Computed values

the gas-phase reaction Cu(P(CH3)3)Cp → CuCp + P(CH3)3 was studied in ωB97M-V//PBE0-D3(BJ) (remark: not checked against measurements; unsure, as CCSD(T) disagrees), where its Δ_rH(298 K) equals 205.5 kJ mol⁻¹.

C migration by the interstitial mechanism in TiAl (space group P4/mmm) was studied in RPBE on rescaled r2SCAN geometries (remark: not checked against measurements; run without spin, though r2SCAN would give the crystal moments; reaching this path from the most stable site may cost more), where its migration energy for three-dimensional diffusion excluding zero-point energy equals 2.46 eV and its 3D diffusion barrier with r2SCAN zero-point correction equals 2.42 eV.

A Ga atom (bonded to 4 O; 3.05 Å from the defect) at interstitial H (charge -1; as a hydroxyl; nearest metals Ga at 2.4 Å, In at 2.5 Å, Ga at 3.0 Å, In at 3.3 Å and Ga at 3.3 Å) in amorphous 1:2:1 indium-gallium-zinc oxide was studied in LAK on r2SCAN geometries (remark: such values missed their lab check; a learned potential made the glass; metals trap two of the electrons, and in HSE06 such forms are almost never as stable as charge +1; includes a lasting rearrangement of the glass), where its nuclear quadrupole coupling constant C_Q of ⁷¹Ga equals -5.0 MHz.

CH2 on a free-standing MoS2 monolayer (coverage 0.72 × 10¹⁴ cm⁻², molecular state) was studied in r2SCAN+rVV10 (remark: not checked against measurements), where its energy of adsorption, negative when adsorption is favorable equals -1.78 eV.

Within harmonic transition-state theory on optB88-vdW//rev-vdW-DF2, the reaction Mo(N(CH3)2)* → Mo* + N(CH3)2* on Si-terminated hexagonal MoSi2(10-11) (remark: the same calculation in rev-vdW-DF2 missed its lab check on barriers; the saddle has no imaginary mode on a rigid slab) is found to have a log10 of the rate constant of the forward reaction in s⁻¹ at 200 °C of 3.2, a log10 of the rate constant of the forward reaction in s⁻¹ at 300 °C of 4.7, a log10 of the rate constant of the forward reaction in s⁻¹ at 400 °C of 5.8 and a log10(k_rev/s⁻¹) at 300 °C, per site at unit coverages of 9.7.

Within r²SCAN, C(i) in beta-Si3N4 (space group P63/m) (M_tot = 1 μ_B at q = -1, M_tot = 0 μ_B at q = -2, metastable state at q = -1) is found to have a generalised configuration coordinate offset ΔQ between the -1 and -2 charge states of 3.04 amu^½ Å and a max. atomic displacement, -1/-2 of 0.54 Å.

the loss of one Cl atom from adsorbed Al(CH3)3Cl to the Al/Ir-terminated IrAl(110) surface, leaving Al(CH3)3* and Cl* was studied in rev-vdW-DF2 (remark: further bonds break past the saddle), where its aluminum-chlorine distance in the activated complex (bond being broken) equals 2.74 Å, its abs(ν_imag) at the TS, rigid slab equals 30 cm-1, its transition-state net Bader charge of the adsorbate equals -0.35 e and its ZPE correction to the forward barrier equals -0.02 eV.

AlO adsorbed on W(110) was studied in optB88-vdW//rev-vdW-DF2 (remark: the same calculation in rev-vdW-DF2 missed its lab check), where its formation energy referenced to solid Al and gas-phase H2O and H2 equals -2.19 eV.

Within r2SCAN+rVV10, a C atom (bonded to H and 2 C, and to 2 Ir of the surface; C-C 1.47 to 1.51 Å, C-surface Ir 2.21 to 2.54 Å) of intact adsorbed CoCp2 on clean (111) surface of iridium (adsorption density 0.98 nm⁻²) (remark: partly dissociated, with a bond stretched by over 18%) is found to have a C–H bond length of 1.12 Å and a z − z(top heavy atom of the adsorbate-free surface) of 2.0 Å.

thermal ALD of NiAl on Al/Ni-terminated NiAl(110) from Ni(CH2CHCH2)Cp, then Al(CH3)2Cl, then H2 (doses: 10 Pa for 2 s then 100 Pa for 10 s then 100 Pa for 10 s, with 5 s purges) was studied in a mean-field microkinetic model on RPBE//rev-vdW-DF2 (worse than guessing on published processes) (remark: this model missed its lab check; the model has no sink for the precursor's carbon, so any that stays limits growth; no growth of NiAl, with solid C favoured; that may be false, as this functional puts deposition too far uphill; not yet steady), where its net growth per cycle of aluminum at a deposition temperature of 200 °C equals 0.0064 atoms/nm² and its net growth per cycle of nickel at a deposition temperature of 200 °C equals 0.00 atoms/nm².

the gas-phase dissociative electron attachment e⁻ + Ni(MeCp)(OH) → Ni(MeCp)⁻ + OH was studied in r2SCAN-D4//ωB97X-D3(BJ) (remark: not checked against measurements; a ground state's spin is unsure), where its E_th (thermochemical, 0 K) equals 3.51 eV.

The I3 (T2) stacking fault on (0001) in GaN (space group P63mc) was studied in r²SCAN, where its expansion normal to the fault plane equals 0.011 Å and its electron potential energy discontinuity at the fault, positive if higher on the cation-face side equals -0.185 eV.